Calculated properties

When ScNi in Cmcm is calculated with DFT (LDA), the formation energy is -0.51 eV per atom. Experiment gives ScNi (phase not stated) a formation enthalpy of -89.3 kJ/mol (298 K, high temperature calorimetry).